Calculations on TiNbC2(11-20) surface (R-3m) (6.2 Å film) with r2SCAN meta-GGA yield a ⟨dNN⟩ of 2.069 Å, a slab thickness between the outermost nuclei of 4.598 Å and a minimum interatomic distance of 2.035 Å.
With r2SCAN meta-GGA, we obtain for AlGa2As3(0 1 0) surface (Cmc2_1) (6.9 Å film) a surface energy per unit area of 0.65 J m-2.